| Compound | System | Theory | Remark | Result |
|---|---|---|---|---|
| α-cristobalite SiO2(101) slab with 4.9 single Si–OH groups per square nanometer of surface | reaction O-Si(SiCl3)Cl2* + iPrOH → O-Si(SiCl3)Cl(OiPr)* + HCl (co-reactant's ligand exchange; following O-H* + Si2Cl6 → O-Si(SiCl3)Cl2* + HCl; the grafted Si is bonded to one O of the surface; SiCl3 = trichlorosilyl), 1.63 nm² supercell | transition-state theory on r²SCAN+rVV10 | this method missed its lab check on barriers; a higher saddle may lie on the way | log10 of the barrier-crossing rate in s⁻¹ per vacant site from the gas phase at 100 °C and 1 Torr 2.7; log10 of the barrier-crossing rate in s⁻¹ per vacant site from the gas phase at 200 °C and 1 Torr 1.9; log10 of the barrier-crossing rate in s⁻¹ per vacant site from the gas phase at 300 °C and 1 Torr 1.4; log10 of the barrier-crossing rate in s⁻¹ per vacant site from the gas phase at 400 °C and 1 Torr 1.1; log10 of the first-order rate constant in s⁻¹ for barrier crossing from the adsorbed state at 100 °C 4.0; log10 of the first-order rate constant in s⁻¹ for barrier crossing from the adsorbed state at 200 °C 5.5 |
| atomic Si adsorbed on Ni/Si-terminated NiSi(111) precovered with 2.6 Si per nm² | surface cell area 1.16 nm² | RPBE//rev-vdW-DF2 | the same calculation in rev-vdW-DF2 missed its lab check on clean surfaces | ΔEf [SiH4(g)/H2(g) reference] 0.34 eV; adsorption energy relative to that on the clean surface (positive = destabilized) 0.82 eV |
| HF-assisted [BF3-F]⁻ + H2O reaction (B–F bond cleavage, aqueous) | 1 M etchant, +3 explicit H2O, direct reaction, no adduct formed | ωB97M-V/SMD//B3LYP-D4 | this method missed its lab check; the change with temperature is unreliable | Gibbs energy of activation at 80 °C taken as the largest increase from the reactants or any preceding minimum 147.3 kJ mol⁻¹; log10(k_Eyring/s⁻¹) per bond at 80 °C with 1 mol/L etchant -8.9 |
| Ge(111) with a full layer of H, one on each top Ge atom | etch step (*Ge)3GeI + I2(g) → (*Ge)2GeI2 + *GeI (I2 breaking the Ge-Ge back bond), 1.25 nm² surface cell | rev-vdW-DF2//r²SCAN+rVV10 | not checked against measurements; a ligand bridges two atoms, which the equation doesn't show; other bonds change too | ΔE from the separated reactants to the product 1.05 eV |